Computed values

When a thin film exposing the (110) face of NbTi2Sb (thickness ≈ 10 Å, indices referred to the ordered cell) is calculated with PBEsol, the workfunction is 4.3 eV.
When F substituting for O (F_O) (site 2 of 2) in RuCa3O6 (space group R-3) (1-in-24 replacement) is calculated with r2SCAN, the total magnetic moment per cell is 9 μB and the max. atomic spin moment ms is 1.448 μB.
We ran PBEsol on Na substituting for Ca (Na_Ca) in CaCsHF2 (space group P4/mmm) (1-in-6 replacement) (remark: doubtful: the moment doesn't fit the electron count, so bands are partly filled on this k-mesh) and found that its total magnetic moment per cell is 0.778 μB and its max. atomic spin moment ms is 0.194 μB.
We ran r2SCAN on the (11-20) surface of Al4CoRhRu2 (space group R3m) (6.2-Å-thick slab) and found that its electronic DOS in a window of about ±0.2 eV centered on the Fermi energy is 0.659 states/eV per atom.
We ran AM05 on Ti4Cu2O (space group Fd-3m) and found that its electronic DOS in a window of about ±0.4 eV centered on the Fermi energy is 0.970 states/eV per atom, its degree of spin polarisation around EF is -2.25 % and its max. atomic spin moment ms is 0.115 μB.
We ran AM05 on In substituting for Au (In_Au) (14-fold site) in Cu4Au8Ba (space group C2/m) (1-in-16 replacement) and found that its electronic DOS in a window of about ±0.4 eV centered on the Fermi energy is 0.280 states/eV per atom.
When Zn substituting for Ti (3-fold site) in Ti8C5 (space group R-3m) (1 in 16) is calculated with PET-OMat-S (machine-learned potential), the ΔE_sub is 1.9 eV.
We ran r2SCAN+SOC on BiSn2Cu3 (space group P6_3/mmc) and found that its electronic DOS in a window of about ±0.4 eV centered on the Fermi energy is 0.390 states/eV per atom.
We ran r2SCAN on Y6TaNbO14 (space group C2/m) and found that its computed max. energy gap near EF is 3.493 eV and its computed energy gap between occupied and unoccupied states is 3.493 eV.
We ran PBEsol on a neutral vacancy on the Bi sublattice (V_Bi) (site 1 of 2) in a sheet of Bi2O2BrI (simulation box of 24 atoms) (remark: doubtful) and found that its total magnetic moment per cell is 0.440 μB and its max. atomic spin moment ms is 0.081 μB.
We ran PBEsol on ZnCdMg2Te4 (space group R3m) and found that its formation energy from the elements is -0.6 eV/atom.
When a neutral Pd antisite on the Se site (Pd_Se) in Pd3YSe4 (space group Pm-3n) (simulation box of 32 atoms) is calculated with r2SCAN-L, the computed energy gap between occupied and unoccupied states is 0.000 eV.